Computed values

- Zr<sub>2</sub>HfBa<sub>3</sub>P<sub>6</sub> (C2/m, monoclinic): r2SCAN transverse elastic wave velocity in the polycrystal 2.985 km s⁻¹, Θ<sub>D</sub> (elastic) 337.7 K
- NiVBaP<sub>2</sub> (I-4m2, tetragonal): PBEsol transverse elastic wave velocity in the polycrystal 2.939 km s⁻¹, Θ<sub>D</sub> (elastic) 366.8 K
- Cs2LiAgBrCl3 (Pmm2): PBEsol transverse elastic wave velocity in the polycrystal 1.260 km s⁻¹, Θ<sub>D</sub> (elastic) 135.6 K
- Nb<sub>4</sub>Si<sub>4</sub>BiSb<sub>3</sub> (I4mm, tetragonal): PET-OMat-S (machine-learned potential) transverse elastic wave velocity in the polycrystal 3.287 km s⁻¹, Θ<sub>D</sub> (elastic) 406.7 K
- WV<sub>2</sub>Si<sub>5</sub>Ge (C2, monoclinic): MACE-MPA-0 (machine-learned potential) transverse elastic wave velocity in the polycrystal 4.725 km s⁻¹, Θ<sub>D</sub> (elastic) 659.0 K
- Ba2Pt2Al3 (C2/m): HSE06 transverse elastic wave velocity in the polycrystal 2.053 km s⁻¹, Θ<sub>D</sub> (elastic) 236.6 K
- Ba3La3AsP2Se3 (Cm): r2SCAN transverse elastic wave velocity in the polycrystal 2.484 km s⁻¹, Θ<sub>D</sub> (elastic) 257.3 K
- VTa<sub>3</sub>O<sub>10</sub> (P1, triclinic): CHGNet 0.3.0 (machine-learned potential) transverse elastic wave velocity in the polycrystal 2.391 km s⁻¹, Θ<sub>D</sub> (elastic) 346.5 K
- Na<sub>4</sub>K<sub>2</sub>RbCsSe<sub>4</sub> (I4mm, tetragonal): PET-OMat-S (machine-learned potential) transverse elastic wave velocity in the polycrystal 1.759 km s⁻¹, Θ<sub>D</sub> (elastic) 184.2 K
- Al<sub>4</sub>CoRh<sub>5</sub> (P4/mmm, tetragonal): r2SCAN transverse elastic wave velocity in the polycrystal 3.459 km s⁻¹, Θ<sub>D</sub> (elastic) 486.8 K
- MnZrSrBaO<sub>6</sub> (F-43m, cubic): MACE-MPA-0 (machine-learned potential) (remark: not the ground state) transverse elastic wave velocity in the polycrystal 3.742 km s⁻¹, Θ<sub>D</sub> (elastic) 521.9 K
- Cr<sub>3</sub>RbCs<sub>2</sub>Se<sub>6</sub> (Cm, monoclinic): HSE06 transverse elastic wave velocity in the polycrystal 2.314 km s⁻¹, Θ<sub>D</sub> (elastic) 258.3 K
- ordered In<sub>3</sub>Se<sub>1.5</sub>S<sub>2.5</sub> (Cm, monoclinic): PET-MAD-S 1.6 (machine-learned potential) transverse elastic wave velocity in the polycrystal 1.670 km s⁻¹, Θ<sub>D</sub> (elastic) 191.1 K
- Al<sub>2</sub>CoPt<sub>3</sub>Pd<sub>3</sub> (Cm, monoclinic): PET-OMat-S (machine-learned potential) transverse elastic wave velocity in the polycrystal 2.053 km s⁻¹, Θ<sub>D</sub> (elastic) 282.0 K
- Zn<sub>3</sub>TeSe<sub>2</sub> (I2<sub>1</sub>2<sub>1</sub>2<sub>1</sub>, orthorhombic): Stillinger-Weber (force field) transverse elastic wave velocity in the polycrystal 2.052 km s⁻¹, Θ<sub>D</sub> (elastic) 240.7 K
- Pb<sub>3</sub>SnMn<sub>2</sub> (Fmm2, orthorhombic): MACE-MPA-0 (machine-learned potential) transverse elastic wave velocity in the polycrystal 1.410 km s⁻¹, Θ<sub>D</sub> (elastic) 163.7 K